Computed values

We ran LC-ωPBE-D3(BJ)/SMD//B3LYP-D4 on the aqueous cleavage of the Si-Si bond of SiF-Si under the dimer of a nine-atom cage cut from Si(100) and capped with H (a cluster model of silicon) by F⁻ (microsolvated by 3 extra waters, 1 mol/L etchant, associative route) (remark: this method missed its lab check; rough, as its top isn't a saddle) and found that its Gibbs energy barrier at 25 °C (largest rise from the reactants or any minimum reached first) is 95.9 kJ/mol and its log10 of the Eyring rate per bond in s⁻¹ (25 °C, 1 mol/L of etchant) is -4.0.
We ran RPBE//rev-vdW-DF2 on the reaction SiI3CH3* → CH3* + SiI3* on Si-terminated tetragonal MoSi2(112) (remark: the surface itself rearranges; only an estimate, as no saddle converged; further bonds break past the saddle; the reactant is unbound in this method, so this means little) and found that its activation barrier from the adsorbed reactant is 0.75 eV.
We ran DLPNO-CCSD(T)/CBS//B3LYP-D4 plus ωB97M-V/SMD solvation on the aqueous cleavage of the Si-Br bond of SiH2(SiH3)-Br (a cluster model of silicon after a halogen's etch) by HF (3 further explicit waters, etchant at 1 mol/L, associative path) (remark: this method missed its lab check; in ωB97M-V/SMD it lies below a neighboring minimum, so is no barrier from that side) and found that its Gibbs energy of the first transition state relative to the separated reactants (Si-F forms and 2 H transfers, 25 °C) is 36.2 kJ/mol.
When diffusion of the Si self-interstitial along the coincidence interface of C54 TiSi2(001) with two sheets of graphene (matched at 1:4 surface cells, rotated by 0.1°, graphene strained by -2.8% and -3.4%, with a the shortest axis and c the longest) is calculated with r2SCAN+rVV10 (remark: the same calculation in r2SCAN missed its lab check; an idealized interface; may depend on the cell's width), the migration barrier (along [110]) is 1.56 eV, the migration barrier (in the plane, perpendicular to [110]) is 1.29 eV, the migration barrier in the easiest direction minus the bulk's is 1.22 eV and the migration barrier in the easiest direction minus the bulk's, plus the segregation energy is -0.39 eV.
We ran DFT (r2SCAN) on interstitial Ag in 4H-SiC [P63mc] (net spin 0 μB at charge +1 and 1 μB at charge 0) (remark: one charge is never the lowest (negative U); such values missed their lab check) and found that its relaxation energy (charge +1, from the geometry of charge 0) is 0.78 eV.
We ran r2SCAN+rVV10 on a free-standing (11-20) film of 10 cation layers cut from wurtzite (P63mc) ZnO (with 1 × (O added as a peroxide) on each face per 29 Å² cell) (remark: not checked against measurements) and found that its surface stress along the cell's 5.20 Å edge (positive if tensile) is 1.08 N/m, its surface stress perpendicular to the cell's 5.20 Å edge (positive if tensile) is -0.24 N/m and its magnitude of the shear surface stress along the cell's 5.20 Å edge is 0.00 N/m.
When gaseous P4 (name: tetraphosphorus) is calculated with PBE0-D3(BJ)//ωB97X-D3(BJ) (remark: not checked against measurements), the adiabatic ionization energy is 9.06 eV, the adiabatic electron affinity is 0.20 eV and the anion vertical detachment energy is 1.41 eV.
When a surface Al atom (bonded to 4 O, and to Br of the adsorbate; 1.4 Å below the adsorbate-free surface's top heavy atom) beside reacted SiBr4 (split into Br3HOSi (with OH from the slab, with no bond to the surface) and Br (on Al)) on a-Al$_{2}$O$_{3}$ with OH coverage of 7.2 nm⁻² (surface concentration Γ = 0.90 nm⁻²) is calculated with r2SCAN on r2SCAN+rVV10 geometries (remark: one small patch, and a learned potential made the glass; the surface is metastable, as it has a lower form; other products may be lower), the Bader charge of Al (ground state) is 2.46 e and the Bader charge of Al (with the core hole, counting its charge) is 2.76 e.